When TaMoZnPt [Pmmm] is calculated with DFT (r2SCAN), the density of states within about 0.2 eV of the Fermi level is 0.713 states/eV per atom, the mean Fermi velocity is 4.071 10⁵ m/s, the Drude plasma energy (mean over directions) is 5.232 eV and the resistivity times mean free path, ρλ (mean over directions) is 9.445 10⁻¹⁶ Ω m².
When Zr3CN2 [#164] (fixed Ti3CN2 cell) is calculated with DFT (PBEsol), the resistivity times mean free path, ρλ (along c) is 7.179 10⁻¹⁶ Ω m².
We ran TASK on ordered Ga0.8Al0.2Sb0.2As0.8 [#160] and found that its electron effective mass is 0.09 electron masses.
We ran DFT (PBEsol) on ordered In0.2Al0.2Ga0.6P0.2As0.8 [#8] and found that its formation energy is -0.32 eV per atom.
When ScInN2 [Pmmn] (-3% uniaxial strain along [001]) is calculated with WC, the calculated band gap is 1.74 eV.
We ran hybrid DFT (HSE06) on AgAuZnCl4 [#82] (remark: doubtful: it includes the strain energy of another functional's geometry) and found that its energy of mixing from Ag2ZnCl4 and Au2ZnCl4 in the I-42m structure is 0.075 meV/atom.
When LaAuGa6 [P4/mmm] (at 20 GPa) is calculated with DFT (r2SCAN) (remark: without LO-TO splitting), the highest zone-center phonon is 321 cm⁻¹.
We ran DFT (r2SCAN) on LiGeP [#160] and found that its volume is 18.9 Å³ per atom.